Simulation summary

Crystal & Case & Theory & Remark & Polar displacement of the metals along the metal-oxygen chain axis [Å] \\
\hline
single layer of NbOI$_{2}$-type NbOCl$_{2}$ & at +4% biaxial strain, relaxed from a polar start & DFT (PBEsol) & the same calculation in r2SCAN+rVV10 missed its lab check & 0.233 \\